DFT results

Pd5ZnAs (space group P4/mmm), on the lattice of Pd5ZnP; r²SCAN; frequency of the lowest Γ-point optical mode (negative values denote imaginary frequencies): 93.13 cm^-1
cadmium difluoride (space group Pnma, #62); r2SCAN+SOC; heat of formation: -2.46 eV per atom; vs measured: CdF2 (Fm-3m): formation enthalpy = -697.1 kJ/mol (298 K)
CuPt3 (space group I4/mmm, #139), in the unit cell of Co3Cu; HSE; calculated VBM–CBM gap: 0.00 eV
Ag2Na4Br5Cl (space group Cmmm, #65); r²SCAN; volume per atom: 24.9 A^3/atom
Ga5P2As2Sb (space group I-4m2, #119); SOGGA; electron band mass: 0.06 m0
CuAu3Mn2 (space group P4/mmm, #123); PBEsol+SOC; net magnetization: 0.00 μB per atom
KRbSeS (space group P3m1, #156), in the unit cell of CsKSeS; r2SCAN50; calculated min. direct gap: 4.656 eV
GaZn2Cu4Mg (space group P4/mmm, #123); MACE-MPA-0 (machine-learned potential); B_0: 95 GPa
gallium monoselenide (space group P6_3/mmc, #194), initially NiAs-type; LDA; DOS near E_F (about ±0.2 eV): 0.285 states/eV per atom; ⟨v_F⟩: 8.092 10⁵ m/s
ScSbO4 (space group C2/m, #12); GGA-PBEsol (remark: without LO-TO splitting); ω_max(Γ): 838 cm^-1
cubic FeBaO3, (111) in-plane biaxial strain of +2.4%, no out-of-plane cell relaxation; PET-OMat-S (machine-learned potential) (remark: without LO-TO splitting); ω_max(Γ): 396 cm^-1
SnNiPd (space group P4/nmm, #129); HSE; heat of formation: -0.44 eV per atom